| Formula | Space group | Theory | Result |
|---|---|---|---|
| Cu3Zn2TaO6 | C2/m, monoclinic | the study of doping limits (r²SCAN, against HSE06's band edges) | p-type doping limit above the valence-band top 0.09 eV; n-type doping limit below the conduction-band bottom 1.73 eV |
| Cs3SeS4 | C2, monoclinic | r²SCAN+rVV10 | density 3.80 g/cm³; energy above competing phases 48 meV/atom; cohesive energy 3.09 eV/atom |
| Sc3O4F | Cmc21, orthorhombic | HSE06 | computed band gap 6.53 eV |
| Ba4Lu6O13 | Iba2 | HSE06 | computed band gap 3.79 eV |